Computed values

Calculations on S-decorated O vacancy near the interface of amorphous HfO2 on amorphous InGa3Zn2O8 (at a depth of 0.2 Å in amorphous HfO2 from interface 1) with HISS (remark: one site in one model; a metastable level in HSE06; includes a wider rearrangement of the stack; its depth differs with its charge; the same calculation in HSE06 missed its lab check) yield a transition level above valence band of amorphous InGa3Zn2O8 (+3/+2) of 2.37 eV.
With r²SCAN+rVV10, we obtain for a full inhibitor layer of trimethoxy(propyl)silane (bound by Si(nPr)(OMe)3 → SiC5H13O2* + CH2O* + ½ H2) on clean Mo(110) (1.54 nm² periodic slab, molecular surface concentration 2.0 nm⁻²) (remark: the first product reacted further) a work function of 2.99 eV.
With PBEsol on rescaled r²SCAN geometries, we obtain for a free-standing wire, 0.45 nm across and running along [100], of copper in Fm-3m (5 atoms/cell) a density of states at the Fermi level of 0.259 states/(eV atom).
With PBEsol on HSE06 geometries, we obtain for interstitial H (charge -1; 0.1 Å into the amorphous Al2O3 from the interface; nearest its centre are H at 0.0 Å, Zr at 2.0 Å and Zr at 2.0 Å) in a stack of amorphous ZrO2 on amorphous Al2O3 (remark: atoms' shifts narrowly missed their lab check; one small model of the interface) an initial-state O 1s binding-energy shift caused by the defect (one atom 2.6 Å from the defect's centre) of -0.14 eV, an initial-state Al 2p binding-energy shift caused by the defect (one atom 2.7 Å from the defect's centre) of -0.36 eV, an initial-state O 1s binding-energy shift caused by the defect (one atom 2.9 Å from the defect's centre) of -0.09 eV, an initial-state O 1s binding-energy shift caused by the defect (one atom 3.0 Å from the defect's centre) of -0.25 eV, an initial-state Al 2p binding-energy shift caused by the defect (one atom 3.1 Å from the defect's centre) of -0.32 eV and an initial-state O 1s binding-energy shift caused by the defect (one atom 3.2 Å from the defect's centre) of -0.19 eV.